DFT results

crystal & system & theory & remark & result \\
\hline
α-cristobalite SiO2(101) surface with 4.9 single silanol groups per nm² & C atom (in C8H19HfN2; bonded to 3 H and C; one of 4 alike) of the adsorbed product of the step O-Hf(NEt2)3* → O-Hf(NEt2)(NEtCHMe)* + HNEt2 (earlier: Hf(NEt2)4 binds at O-H and loses NEt2 as HNEt2), θ = 0.61 nm⁻² & r²SCAN+rVV10 & the product may have lower forms & bond distance R(C–H) 1.09 Å; r(C-C) 1.52 Å; height z (z = 0 at the top heavy atom of the adsorbate-free surface) 3.2 Å \\
Si(100)-(2×1) with two H atoms per dimer, one at each end & C atom (in C12H30HfN3; bonded to 2 H, N and C; one of 6 alike) of the adsorbed product of the step Si-H* + Hf(NEt2)4 → Si-Hf(NEt2)3* + HNEt2, θ = 0.85 nm⁻² & r²SCAN+rVV10 & the product may have lower forms & bond distance R(C–H) 1.10 Å; bond distance R(C–N) 1.45 Å; r(C-C) 1.52 Å; height z (z = 0 at the top heavy atom of the adsorbate-free surface) 5.1 Å \\
Ir(111) slab with a p(2×2) array of O adatoms in threefold fcc positions (¼ monolayer) & C atom (in C9H15Pt; bonded to 3 H and Pt; 5.4 Å above the adsorbate-free surface's top heavy atom) of the adsorbed product of the step Pt(MeCp)Me3 → C9H15Pt* + H* (Pt(MeCp)Me3 dissociates at a C-H bond of the ring's methyl), θ = 0.98 nm⁻² & r²SCAN+rVV10 & the product may have lower forms & bond distance R(C–H) 1.09 Å; bond distance R(C–Pt) 2.05 Å \\
H/Ru(0001) (1 ML, fcc hollow) & C atom (in CH4, which has no bond to the surface; bonded to 4 H) of reacted CH3 (turned into CH4 (with H from the slab, with no bond to the surface)), θ = 0.99 nm⁻² & r²SCAN+rVV10 & other products may be lower & bond distance R(C–H) 1.09 Å; height z (z = 0 at the top heavy atom of the adsorbate-free surface) 3.6 Å \\